First-principles data

According to PBEsol+D3(BJ), CaO (space group Pm-3m) has a total energy with respect to the NaCl-type structure of 433.1 meV/atom.
At the HSEsol+SOC level, YZrIr2Al (space group I-4m2) (+2.4% uniaxial strain along [001], other dimensions held) shows a calculated band gap of 0.00 eV.
According to v2-sregTM, PdNi2Al (space group P4/mmm) (at 7.5 GPa) has a magnetic moment of 0.19 μB per atom.
According to PBEsol, tetragonal indium aluminum arsenide (In4AlAs5) (space group #119) has a VRH shear modulus G of 28.41 GPa, an E_Hill of 73.33 GPa, a C11 of 102.5 GPa, a C12 of 27.77 GPa, a C13 of 45.79 GPa and a C33 of 81.92 GPa.
At the PET-MAD-S 1.6 (machine-learned potential) level, rhombohedral In3Al2PAs4 (space group #160) (remark: without LO-TO splitting) shows a highest optical phonon frequency at Γ of 373 cm-1.
According to r2SCAN+D3(BJ), orthorhombic SiSSe (space group #46) (under an applied pressure of 4 GPa) has a calculated smallest direct gap of 2.622 eV.
According to r2SCAN, tetragonal hafnium zirconium vanadium nitride (HfZr2VN4) (space group #139) (constrained to the HfZr2NbN4 lattice) has a density of states within about 0.2 eV of the Fermi energy of 0.279 states/eV per atom, a DOS spin polarization near EF of 4.54 % and a maximum local spin moment of 1.977 μB.
According to r2SCAN, TiAgB (space group Cmcm) (+2.4% biaxial strain in the (100) plane, other dimensions held) has an average nearest-neighbor distance ⟨dNN⟩ of 2.214 Å, a minimum distance from B to its nearest neighbors of 1.790 Å and a maximum first-shell bond length around boron of 1.790 Å.